DFT results

Within r²SCAN, ZnAuPt2 (#123) is found to have a C_abs/V of a small sphere in water (400–700 nm) of 19 μm²/μm³ and a C_abs/V of a small sphere in water (700–1350 nm) of 5.5 μm²/μm³. NiPd2Cu (P4/mmm) was studied in r²SCAN, where its C_abs/V of a small sphere in water (400–700 nm) equals 18 μm²/μm³ and its C_abs/V of a small sphere in water (700–1350 nm) equals 3.9 μm²/μm³. GaIrSr2 (#160) was studied in r2SCAN+rVV10, where its C_abs/V of a small sphere in water (400–700 nm) equals 25 μm²/μm³ and its C_abs/V of a small sphere in water (700–1350 nm) equals 13 μm²/μm³. Sn2PtMg (#63) was studied in r²SCAN, where its C_abs/V of a small sphere in water (400–700 nm) equals 12 μm²/μm³ and its C_abs/V of a small sphere in water (700–1350 nm) equals 4.0 μm²/μm³. Au3Y (#223) was studied in r²SCAN, where its C_abs/V of a small sphere in water (400–700 nm) equals 15 μm²/μm³ and its C_abs/V of a small sphere in water (700–1350 nm) equals 5.4 μm²/μm³. NbTaCa2N4 (#10) was studied in r²SCAN, where its C_abs/V of a small sphere in water (400–700 nm) equals 15 μm²/μm³ and its C_abs/V of a small sphere in water (700–1350 nm) equals 20 μm²/μm³. MnGe (#191) was studied in r²SCAN, where its C_abs/V of a small sphere in water (400–700 nm) equals 16 μm²/μm³ and its C_abs/V of a small sphere in water (700–1350 nm) equals 5.3 μm²/μm³. Ta4NbB6 (Cmmm) was studied in r²SCAN, where its C_abs/V of a small sphere in water (400–700 nm) equals 15 μm²/μm³ and its C_abs/V of a small sphere in water (700–1350 nm) equals 5.1 μm²/μm³.